Simulation summary

In$_6$Zr (#225), In$_{\mathrm{Zr}}$ (q = 0) center, supercell size: 28 atoms, chemical potential limit: In-rich by LDA -> defect formation energy 1.24 eV
Nb$_5$Zr$_3$C$_4$N$_4$ (#1), C$_{\mathrm{N}}$ (q = 0) center (site 2 of 4), 32-site supercell, all Δμ = 0 relative to the elemental phases by PET-OMAD-S (machine-learned potential) -> defect formation energy 2.02 eV